Q: What does r2SCAN give for Hf3ZrAu2 (P4mm)?
A: The ρλ along the worst axis is 32.3 ×10⁻¹⁶ Ω m².

Q: What does r2SCAN give for AlAuPd₄ (C2/m, No. 12)?
A: The ρλ along the worst axis is 14.6 ×10⁻¹⁶ Ω m².

Q: What does r2SCAN give for SnPd₆Sb₂ (P-62m, No. 189)?
A: The ρλ along the worst axis is 20.0 ×10⁻¹⁶ Ω m².

Task: estimate the r2SCAN result for Sn₂CaGe (P4/mmm, No. 123).
Answer: ρλ along the worst axis 16.4 ×10⁻¹⁶ Ω m²

Task: estimate the r2SCAN result for Zn₅Pt₂Sc₄ (P2/m, No. 10).
Answer: ρλ along the worst axis 19.0 ×10⁻¹⁶ Ω m²

Q: What does r2SCAN give for AlZn (Cm, No. 8)?
A: The ρλ along the worst axis is 6.90 ×10⁻¹⁶ Ω m².

Q: What does r2SCAN give for TiZr₄Sc₃ (Pmm2, No. 25)?
A: The ρλ along the worst axis is 53.9 ×10⁻¹⁶ Ω m².

Task: estimate the r2SCAN result for MoAs₂S (C2/m, No. 12).
Answer: ρλ along the worst axis 386 ×10⁻¹⁶ Ω m²